Simulation summary

| compound | space group | lab value | theory | remark | heat of formation [eV/atom] |
|---|---|---|---|---|---|
| MgGeZn2O4 | Cm | - | GGA-PBE | - | -1.59 |
| Ti2NbVSi4 (titanium niobium vanadium silicide) | Pmmm | - | PET-MAD-S 1.6 (machine-learned potential) | - | -0.41 |
| ordered Rb0.5Na0.5O4Br | R3m | - | DFT-LDA | - | -0.52 |
| Sr2AuP (strontium gold phosphide) | Cmcm | - | DFT-LDA | - | -0.82 |
| ordered MoSe1.5Te0.5 | P-3m1 | - | DFT-LDA | doubtful: it includes the strain energy of another functional's geometry | -0.60 |
| HfN (hafnium nitride) | P6_3/mmc | HfN (cubic, Fm-3m): formation enthalpy = -369 kJ/mol (298 K) | revTPSS | doubtful: it includes the strain energy of another functional's geometry | -1.84 |
| TiY2Ge2 | P4/mbm | - | GGA-PBE | - | -0.73 |
| Zr2TiN3 (zirconium titanium nitride) | P2_1/m | - | PET-MAD-S 1.6 (machine-learned potential) | - | -1.94 |
| Ag3Hg3Sn2 | Pmm2 | - | r²SCAN | doubtful: it includes the strain energy of another functional's geometry | 0.14 |
| Al3BAs4 | P-43m | - | r2SCAN+D3(BJ) | - | -0.34 |
| ordered In0.5Ga0.25Al0.25O | P-3m1 | - | GGA-PBEsol | - | -1.89 |
| intermetallic RuCoNi | P3m1 | - | PET-OMat-S (machine-learned potential) | - | 0.16 |
| MoReS4 | P-3m1 | - | DFT-LDA | - | -0.94 |
| intermetallic PdPtNi6 | Pmm2 | - | r²SCAN | doubtful: it includes the strain energy of another functional's geometry | 0.01 |
| ordered Mg0.75Cd0.25CuO2 | Amm2 | - | GGA-PBE | - | -1.33 |
| NaLi2S3 (sodium lithium sulfide) | Amm2 | - | WC | doubtful: it includes the strain energy of another functional's geometry | -0.88 |